1. Al2SiTe (I-42d): r2SCAN+rVV10 calculated smallest direct gap 1.23 eV